First-principles data

Ru₂ThB₂ in Fddd, #70 by r²SCAN => heat of formation -0.64 eV atom⁻¹
ordered CoGa₀.₂₅Al₀.₇₅ in Im3̄m, #229 by r²SCAN => heat of formation -0.45 eV atom⁻¹
rutile-type nickel fluoride by r²SCAN+U => heat of formation -2.31 eV atom⁻¹ [expt.: formation enthalpy = -157.5 kcal/mol (298 K)]
TiMoH2S2 in Pmc21 by r²SCAN+rVV10 => heat of formation -0.66 eV atom⁻¹
PdAlGe in Amm2 by r²SCAN => heat of formation -0.29 eV atom⁻¹
cation-ordered rock-salt lithium orthoniobate by r²SCAN+rVV10 => heat of formation -2.66 eV atom⁻¹
BiTlLiNa in P4/nmm, #129 by r²SCAN => heat of formation -0.41 eV atom⁻¹
AlLaN₂ in P2₁2₁2₁, #19 by r²SCAN => heat of formation -1.51 eV atom⁻¹
PtPdH in P6̄m2, #187 by r²SCAN+rVV10 => heat of formation 0.10 eV atom⁻¹
AlZnCuAgSe₄ in P3m1, #156 by r²SCAN+rVV10 => heat of formation -0.42 eV atom⁻¹
SrNiCuP2 in I-4m2 by r²SCAN => heat of formation -0.73 eV atom⁻¹
Ga₂NiLi in Fm3̄m, #225 by r²SCAN+rVV10 => heat of formation -0.39 eV atom⁻¹
Si2S in P63/mmc by r²SCAN+D4 => heat of formation 0.04 eV atom⁻¹
Bi₄Sn₂Au₂Pt₄Ni₄Y₅Lu₅Sb₄ in I4̄, #82 by r²SCAN => heat of formation -1.00 eV atom⁻¹
almandine (Al₂Fe₃Si₃O₁₂) by r²SCAN+U => heat of formation -2.71 eV atom⁻¹ [expt.: formation enthalpy = -5267 kJ/mol (almandine, 298 K)]
GaInTeSe in R3m, #160 by r²SCAN+rVV10 => heat of formation -0.53 eV atom⁻¹